DFT results

Ga<sub>3</sub>V<sub>2</sub>Ti<sub>2</sub> (Cmmm) by DFT-r2SCAN => average Bader charge of Ti 0.90 e, average Bader charge of V 0.34 e, average Bader charge of Ga -0.83 e
Zn<sub>2</sub>EuSi<sub>2</sub> (I4/mmm) by DFT-r2SCAN => logarithmic derivative of the magnetic moment with respect to volume -0.02, modulus of hydrostatic compression 75.9 GPa
C<sub>9</sub>H<sub>15</sub>NO (P2<sub>1</sub>) by r2SCAN+rVV10 shifted to the HSE06 gap => refractive index n (λ → ∞) 1.60, clamped-ion dielectric permittivity ε(∞) 2.57, refractive index at a wavelength of 589 nm 1.62, birefringence in the long-wavelength limit 0.058, optical birefringence at 589 nm 0.062, V-number 62
CrNa<sub>5</sub>Br<sub>8</sub> (Cmmm) by r2SCAN+U+rVV10 => Weiss constant θ 1.3 K
Ni<sub>12</sub>CrSi<sub>3</sub> (P4/mmm) by DFT-r2SCAN => shortest Ni–Ni bond length 2.44 Å, nearest-neighbour Ni–Si distance 2.45 Å, nearest-neighbour Cr–Ni distance 2.46 Å
CdSbP (C2) by r2SCAN+rVV10 => 44 component of the elastic stiffness tensor in Voigt notation 6.3 GPa, 55 component of the elastic stiffness tensor in Voigt notation 34.9 GPa, 66 component of the elastic stiffness tensor in Voigt notation 33.8 GPa, 15 component of the elastic stiffness tensor in Voigt notation -6.4 GPa, 25 component of the elastic stiffness tensor in Voigt notation 2.1 GPa, 35 component of the elastic stiffness tensor in Voigt notation -15.1 GPa
Ir<sub>2</sub>Ni<sub>3</sub>Fe<sub>2</sub> (C2/m) by r2SCAN+SOC => MAE density 2.63 MJ/m³, magnetocrystalline anisotropy (MCA) 0.28 meV per magnetic atom, anisotropy field 5.6 T, hardness parameter κ 1.54, theoretical maximum energy product 279 kJ/m³, net spin magnetization 1.18 T
BaCs<sub>2</sub>P<sub>4</sub>O<sub>12</sub> (I-4) by DFT-r2SCAN => V/N 18 Å³ per atom